Computed values

Formula, Symmetry, Method, Remark, ΔEf [eV/atom]
Cs2ZnF4, I4/mmm, DFT-HSE06, -, -2.69
Sc2SbAsSe6, Pm, DFT-r2SCAN, -, -1.04
Pb5C4Ge, I-4, DFT-r2SCAN, -, 1.20
CaCd3ZnTe5, R3m, DFT (LDA), doubtful: it includes the strain energy of another functional's geometry, -0.51
Rb2PdSeS, C2/m, DFT-PBEsol, -, -0.91
ordered Mg0.25Zn0.75S0.5Te0.5, R3m, DFT-r2SCAN, -, -0.79
Pd2RhAl, P4/mmm, optB86b-vdW, -, -0.50
TiNb2Mn3, P4/mmm, r²SCAN-L, doubtful: it includes the strain energy of another functional's geometry, -0.22